DFT results

- PbZrO3 (PZO) (Imma): r2SCAN elastic tensor component C11 263 GPa, elastic tensor component C12 84.1 GPa, elastic tensor component C13 123 GPa, elastic tensor component C22 288 GPa, elastic tensor component C23 112 GPa, elastic tensor component C33 276 GPa
- SbF3 (P212121): r2SCAN electron effective mass along a 1.3 m_0, conduction-band effective mass along c 1.4 m_0, electron effective mass along b 5.7 m_0